Simulation summary

| Compound | System | Method | Remark | Result |
|---|---|---|---|---|
| clean copper (111) surface | (cyclopentadienyl)tris(dimethylamido)hafnium adsorbed on a full inhibitor layer of ethanol (bound by EtOH → C2H5O* + ½ H2; 4.7 per nm²), less one molecule per cell,, 1.48 nm² supercell | transition-state theory on rev-vdW-DF2//r2SCAN+rVV10 | not checked against measurements; the inhibitors move aside, over an unknown barrier; with estimated vibrations | log10 of the molecular desorption rate constant in s⁻¹ at 150 °C 12.1 |
| Si(100) (2×1) reconstructed surface with every dimer atom capped by one H | tricarbonyl(trimethylenemethane)ruthenium adsorbed on a full inhibitor layer of butylphosphonic acid (bound by BuPO3H2 + H* → PC4H10O3* + H2; 5.1 per nm²), less one molecule per cell,, 1.18 nm² supercell | transition-state theory on rev-vdW-DF2//r2SCAN+rVV10 | not checked against measurements; with estimated vibrations | log10 of the molecular desorption rate constant in s⁻¹ at 150 °C 12.9 |
| clean ruthenium (0001) surface | tetrakis(dimethylamido)hafnium adsorbed on a full inhibitor layer of ethanethiol (bound by EtSH → C2H5S* + ½ H2; 6.3 per nm²), 1.57 nm² supercell | transition-state theory on r2SCAN+rVV10 | not checked against measurements; with estimated vibrations | log10 of the molecular desorption rate constant in s⁻¹ at 150 °C 12.2 |
| amorphous Ta<sub>2</sub>O<sub>5</sub> surface with an OH density of 4.7 nm⁻² | HfCl4 adsorbed on a full inhibitor layer of ethanol (bound by EtOH + OH* → C2H5O* + H2O; 4.7 per nm²), 1.27 nm² supercell | transition-state theory on optB88-vdW//r2SCAN+rVV10 | not checked against measurements; one patch of a glass that a learned potential made; the slab has a lower form; with estimated vibrations | log10 of the molecular desorption rate constant in s⁻¹ at 150 °C 10.9; log10 of the molecular desorption rate constant in s⁻¹ at 250 °C 12.0; log10 of the molecular desorption rate constant in s⁻¹ at 350 °C 12.7 |